An Os_Ga center in gallium mononitride (total spin moment of 1 μB in the +2 charge state and 0 μB in the +1 charge state) was studied in r2SCAN + one-dimensional multiphonon theory with HSE06 coupling (remark: from an extrapolated curve; other routes probably dominate; such values missed their lab check badly, and real capture can be far faster), where its direct multiphonon capture cross-section at 300 K (hole capture at charge +1) equals 6.7e-21 cm².
the reaction C2H4* → CH2CH* + H* on Rh(111) precovered with 4.0 CH per nm² (1.01 nm² cell) was studied in r2SCAN+rVV10//rev-vdW-DF2 (remark: not checked against measurements; the slab's lower magnetic state isn't used), where its reaction energy (each species adsorbed separately) equals -0.14 eV.
N_i-O_i in 4H-carborundum (4H host, defect with charge -1 and Cs point-group symmetry) was studied in RPBE at r2SCAN's lattice, where its bond length N-C (at the defect) equals 1.420 Å and its bond length O-C (at the defect) equals 1.433 Å.
Within DD-RSH-CAM, a Cr_Zn center in zinc monoselenide (remark: this method missed its lab check on levels) is found to have a zero phonon line (electron capture at charge +1) of 2.67 eV, a relaxation energy (electron capture at charge +1) of 0.43 eV, a mean phonon energy (electron capture at charge +1) of 25 meV, a lower bound on the Huang Rhys factor (electron capture at charge +1) of 17.1, a classical barrier to nonradiative capture (electron capture at charge +1) of 2.96 eV and an emission peak if radiative (electron capture at charge +1) of 2.24 eV.
Within PBEsol + transition-state theory with r2SCAN vibrations, the Al vacancy on Al-terminated θ-CuAl2(110) (terminating atoms displaced, lowest energy found at the periodicity of the truncated bulk) (remark: the same calculation in r2SCAN missed its lab check on pure metals' adatoms; the path runs obliquely to this direction) is found to have a log10 of the defect's own diffusion coefficient in cm²/s at 300 °C (across [1-11]) of -9.0, a log10 of the surface mass-transport diffusivity δD in cm³/s at 100 °C (across [1-11], stoichiometric crystal) of -27.7, a log10 of the surface mass-transport diffusivity δD in cm³/s at 300 °C (across [1-11], stoichiometric crystal) of -21.7 and a log10 of the surface mass-transport diffusivity δD in cm³/s at 400 °C (across [1-11], stoichiometric crystal) of -20.0.
the gas-phase reaction WCp2H2 → WCp2 + H2 was studied in PBE0-D3(BJ) (remark: not checked against measurements; spin-orbit coupling is treated only roughly), where its reaction enthalpy at 298 K equals 177.5 kJ/mol and its reaction entropy at 298 K and 1 bar equals 136 J/(mol K).
the P21/c monoclinic phase of ZrO2 with Ti dopants occupying 18.8% of cation sites (relaxed lattice parameters and positions (zero stress), one Zr26Ti6O64 SQS, no configurational averaging) was studied in r2SCAN+rVV10, where its mean static permittivity (at fixed strain) equals 22.8, its lowest principal static permittivity (at fixed strain) equals 17.4, its middle principal static permittivity (at fixed strain) equals 23.6 and its highest principal static permittivity (at fixed strain) equals 27.4.
the surface reaction NH* + O* → OH* + N* on the Si-terminated Mo3Si(110) surface was studied in rev-vdW-DF2 (remark: not checked against measurements), where its reaction energy (each species adsorbed separately) equals 0.72 eV.
Within transition-state theory on optB88-vdW//r2SCAN+rVV10, the reaction Mo(C6H6)2 → C12H11Mo* + H* (by C-H scission, on the surface's metal atoms) at a full inhibitor layer of acetic acid (bound by AcOH → C2H3O2* + ½ H2; 5.6 per nm²) on bare TiN(100) (1.78 nm² cell, gas at 10 Pa) (remark: not checked against measurements; a structure isn't fully relaxed; from a constrained structure, not a true saddle; the final products' energy is unknown; with estimated vibrations) is found to have a log10 of the net rate per site in s⁻¹, ignoring competing reactions (150 °C) of -45.5, a log10 of the net rate per site in s⁻¹, ignoring competing reactions (250 °C) of -36.8 and a log10 of the net rate per site in s⁻¹, ignoring competing reactions (350 °C) of -30.8.
The reaction CoCp(CO)2 → CoC7H5O2* (in which the surface's Si-N bond parts; CoCp(CO)2 = dicarbonyl(cyclopentadienyl)cobalt) on amorphous Si3N4, surface groups: 4.3 NH2/nm² + 4.3 NH/nm² (surface cell area 1.16 nm², p = 10 Pa) was studied in transition-state theory on ωB97M-V//r2SCAN+rVV10 (remark: r2SCAN+rVV10 missed its lab check on sticking probabilities; its edge-sharing tetrahedra may be unusually reactive; one patch of a glass that a learned potential made; the slab has a lower form; with estimated vibrations), where its log10 of the rate constant of the reaction from the adsorbed state in s⁻¹ (250 °C) equals -5.9.
gaseous c-Si6H12 (name: cyclohexasilane) was studied in ωB97X-D3(BJ), where its Si-H bond length equals 1.490 Å and its Si-Si bond length equals 2.326 Å.
a supported Sn_5 cluster on bare MgO(100) (lowest total energy among the structures sampled, no cluster-surface reaction) was studied in rev-vdW-DF2 (remark: the same calculation in r2SCAN+rVV10 missed its lab check; the program warned about an electronic state), where its binding energy per atom against free atoms (positive if bound) equals 2.70 eV.
The reaction MoCp2H2 → MoH(C5H5)2* + H* (MoCp2H2 = bis(cyclopentadienyl)dihydridomolybdenum) on bare C54-TiSi2(001) (1.57 nm² cell, gas at 10 Pa) was studied in transition-state theory on r2SCAN+rVV10 (remark: this method missed its lab check on sticking probabilities; a higher saddle may lie on the way; the slab has a lower form), where its log10 of the reaction probability per collision (250 °C) equals 0.0.
Within RPBE//r2SCAN+rVV10, the etch step (*NH)(*O)2SiF + H(g) → (*O)2SiHF + *NH• (H• breaking the Si-N back bond, from the Si side; NH in place of one of the site's O neighbours) on α-cristobalite SiO2(101) with 4.9 single Si-OH groups per nm² (1.63 nm² slab cell) (remark: r2SCAN+rVV10 missed its lab check on barriers; semilocal DFT tends to lower or remove radicals' barriers; the saddle may be that of another motion) is found to have an activation barrier (from the adsorbed state) of 1.72 eV, a transition-state energy (relative to the separated reactants) of 1.77 eV and an overall barrier (largest rise from any state to a later one) of 1.77 eV.
polar orthorhombic (Pca21) HfO2 with Yb on 12.5% of the cation sites and compensating vacancies on 3.12% of the O sites (stress-free, one quasi-random Hf28Yb4O62 cell) was studied in r2SCAN+rVV10, where its mean Born effective charge of Yb equals 3.87 e, its mean Born effective charge of Hf equals 5.13 e and its mean Born effective charge of O equals -2.57 e.
Within r2SCAN ΔSCF on r2SCAN+rVV10 geometries, a surface Al atom (bonded to 6 O; 0.7 Å below the adsorbate-free surface's top heavy atom) beside reacted GeCl4 (split into Cl3Ge (on Al and O) and Cl (on Al)) on bare α-Al2O3 (0001) substrate (at a coverage of 0.73/nm²) (remark: its lab check passed, but had no case like this; other products may be lower) is found to have a core-level Al 2p3/2 binding-energy shift (relative to the substrate's own line) of 0.06 eV, an initial-state part of the Al 2p3/2 shift (relative to the substrate's own line) of -0.01 eV and a final-state (screening) part of the Al 2p3/2 shift (relative to the substrate's own line) of 0.07 eV.